{"compound": "lone Co adatom on two epitaxial Pd monolayers strained to the in-plane lattice of the underlying Mo(110)", "method": "r2SCAN+rVV10", "remark": "not checked against measurements; probably depends on the cell's size; the added element's arrangement is assumed", "adatom migration barrier for hopping in the most favourable direction [eV]": 0.640, "surface exchange barrier [eV]": 0.678}